With HSE06, we obtain for a missing gallium atom near the interface of amorphous HfO2 grown on amorphous InGa3Zn2O8 (3.0 Å from interface 1 on the amorphous InGa3Zn2O8 side) (remark: one site in one model; a metastable level; the defect moves or rebonds away from this site; includes a wider rearrangement of the stack; this method missed its lab check) an Et − Ev (+2/+1), a-InGa3Zn2O8 of 1.21 eV. Calculations on O vacancy with added S near the amorphous Al2O3/amorphous InGa3Zn2O8 interface (0.3 Å from interface 1 on the amorphous InGa3Zn2O8 side) with HISS (remark: one site in one model; a metastable level in HSE06; the glass itself may hold the carrier; includes a wider rearrangement of the stack; an unsure charge correction; the same calculation in HSE06 missed its lab check) yield an Et − Ev (+4/+3), a-InGa3Zn2O8 of 3.73 eV.